Simulation summary

diffusion of the interstitial C along the coincidence interface of Si-terminated NiSi2(111) with Si-terminated 3C-SiC(111), 9:13 lattice match, 13.9° rotation, strains of 2.9% and 2.9% in SiC
functional: RPBE
remark: the same calculation in r2SCAN missed its lab check; an idealized interface; some host atoms leave their sites in the lowest form
defect segregation energy, E_seg, from the NiSi2 bulk to the boundary (negative for attraction): -1.68 eV